Computed values

the second intermediate in the aqueous cleavage of the Ti-O bond of TiF3-OSi(OH)3 (a cluster model of a silicate of Ti) by H2O2 (keeping its O-O bond), 3 further explicit waters, etchant at 1 mol/L, a path on which the metal first binds the new group; at this point: with the bond whole and a new group other than water on the metal by B3LYP-D4/C-PCM -> titanium–oxygen separation along the bond to the leaving group 1.809 Å